First-principles data

Formula & Space group & Method & Remark & Magnetic moment [μ_B/atom] \\
\hline
InSeS & #14 & rev-vdW-DF2 & - & 0.00 \\
TaCoSr$_4$O$_8$ & #65 & DFT (r2SCAN) & - & 0.00 \\
AuCa$_2$Si$_2$ & #12 & DFT (r2SCAN) & - & 0.00 \\
Mg3Au2Zn & P-3m1 & DFT (r2SCAN) & - & 0.00 \\
Ga4As3N & P-43m & DFT (r2SCAN) & - & 0.00 \\
GaFe$_6$B$_2$ & #71 & DFT (r2SCAN) & - & 1.60 \\
TbTi2Ga4 & I4/mmm & revTPSS & 4f moments left out & 0.00 \\
skutterudite Ge$_3$Ir$_2$S$_3$ & - & DFT (r2SCAN) & - & 0.00 \\